Computed values

formula & space group & case & method & result \\
\hline
Co3Al2GeO8 & Imm2 & -2.25% uniaxial strain along [100], other dimensions held & HSE06 hybrid DFT & largest spin moment on one atom 2.494 μB \\
sederholmite (NiSe) & - & under 2.5 GPa & r2SCAN meta-GGA & change in volume -1.889 % \\